solid Hf(C16H34N2O2)2 (C16H34N2O2 has SMILES CN(CCN(C)CC([O-])C(C)(C)C)CC([O-])C(C)(C)C) (hypothetical molecular crystal isostructural with the Zr analogue, space group P-1, 2 f.u. per primitive cell, ordered approximation to a disordered crystal) was studied in rev-vdW-DF2, where its mean Hf–O bond distance equals 2.058 Å, its mean Hf–N bond distance equals 2.627 Å, its closest intermolecular H···H contact equals 2.10 Å, its closest intermolecular C···H contact equals 2.71 Å and its closest intermolecular C···C contact equals 3.46 Å.